{"compound": "VCu2", "space_group": "P6/mmm", "method": "OFR2", "computed band gap [eV]": 0.00}